Calculated properties

| Crystal | Symmetry | System | Method | Remark | E_surf [J/m^2] |
|---|---|---|---|---|---|
| rhombohedral CaRuO3 | R-3c, #167 | (11-20)-oriented surface, 5.5 Å thick film | r²SCAN | doubtful: the cell isn't fully relaxed | 1.37 |
| Rb2PdSSe | Imm2 | (100) surface, 5.6 Å film | r2SCAN+rVV10 | - | 0.85 |
| hexagonal Y6GaAs2 | P-62m, #189 | (10-10)-oriented surface, 6.8 Å thick film | HISS | doubtful: it includes the strain energy of another functional's geometry | 0.71 |
| tetragonal HgS | P42/mnm, #136 | (110)-oriented surface, 12.7 Å thick film | LDA | doubtful: it includes the strain energy of another functional's geometry | 0.33 |
| monoclinic Ga5P2As2Sb | C2, #5 | (100)-oriented surface, 13.4 Å thick film | HSE06 | doubtful: it includes the strain energy of another functional's geometry | 1.04 |
| orthorhombic In2AlSb3 | Pmmn, #59 | (100)-oriented surface, 10.0 Å thick film | r²SCAN | doubtful: it includes the strain energy of another functional's geometry | 0.33 |
| La2FeGe4 | Amm2 | (110) surface, 7.6 Å film | r²SCAN | doubtful | 1.04 |
| tetragonal Hf5NbFe4 | P4/mmm, #123 | (101)-oriented surface, 12.2 Å thick film | r²SCAN | doubtful: it includes the strain energy of another functional's geometry | 2.88 |